Crystal, Space group, System, Method, Remark, Result
BeZn3S2Se2, Amm2, -, PET-OMAD-S (machine-learned potential), without LO-TO splitting, highest phonon wavenumber at q = 0 (without LO–TO splitting) 486 cm^-1
Mg2ZnCdTi2O8, Imm2, -, DFT-HSE06, -, calculated smallest valence-to-conduction band gap at the same k-point 3.964 eV
HgMg3S4, P-43m, -, DFT-PBEsol, -, electron effective mass m* 0.20 mₑ
Au3Ni, P4/mmm, -, MACE-MPA-0 (machine-learned potential), without LO-TO splitting, highest phonon wavenumber at q = 0 (without LO–TO splitting) 181 cm^-1
GaPtCa2O6, R-3, -, DFT-PBEsol, -, cell volume per atom 11.2 Å³ per atom
CaNiGa6, P4/mmm, -, MACE-MPA-0 (machine-learned potential), without LO-TO splitting, highest phonon wavenumber at q = 0 (without LO–TO splitting) 244 cm^-1
InMgI2Cl, P4/mmm, -, MACE-MPA-0 (machine-learned potential), -, cell volume per atom 33.5 Å³ per atom
SrCaO2, R-3m, -, PET-OMAD-S (machine-learned potential), -, Hill shear modulus 64.12 GPa; E_Hill 158.8 GPa; elastic stiffness coefficient c11 180.5 GPa; elastic stiffness coefficient c12 57.38 GPa; elastic stiffness coefficient c13 62.04 GPa; elastic stiffness coefficient c33 188.3 GPa
Ta6TeS3, Amm2, -, rVV10, -, ΔHf -0.54 eV/atom
ThAg2Rb2S4, C2/m, -, r²SCAN+D4, -, average high-frequency dielectric constant 4.895; static refractive index n(0) averaged over directions 2.212
Pb2GeSn, Pmm2, -, DFT-r2SCAN, -, theoretical density 7.132 g/cm^3; average distance from each atom to its closest neighbor 2.786 angstrom; unit cell dimension a 4.579 angstrom; cell parameter along the b axis 4.608 angstrom; length of lattice vector c 13.37 angstrom; mean distance between the lead site and the 4 closest atoms 2.891 angstrom
Pt2ZrSe6, P-3m1, at 8 GPa, rVV10, -, cell volume per atom 20.6 Å³ per atom